First-principles data

compound  symmetry  system  theory  remark  result
single Ru atom adsorbed on the Co(0001) surface at 1/4 ML O coverage  -  -  RPBE  not checked against measurements; functionals disagree on its spin; the added element's arrangement is assumed  lowest hopping diffusion barrier 0.236 eV
Pd2Si  No. 189  F bound to the Pd vacancy, minimum-energy site among the crystallographically distinct Pd positions  r²SCAN  not checked against measurements  log₁₀ c_v for 50% F trapping at 100 °C (c_v in vacancies per host atom) -13.1; log₁₀ c_v for 50% F trapping at 400 °C (c_v in vacancies per host atom) -7.7; log₁₀ c_v for 50% F trapping at 800 °C (c_v in vacancies per host atom) -5.2